Computed values

crystal; symmetry; case; method; remark; result
intermetallic MgPdAu6; I4/mmm; -; r²SCAN; doubtful: two programs disagree under PBEsol; lattice constant a 4.043 Å
Ba2ZrS2Te2; I4/mmm; -1.5% uniaxial deformation along [001]; HSE; -; "lattice constant a 5.037 Å; lattice constant c 17.21 Å; density 5.211 g/cm³; mean distance to the nearest neighbour 2.873 Å; shortest distance from Te to its first shell of neighbours 2.900 Å; longest distance from Te to its first shell of neighbours 2.900 Å"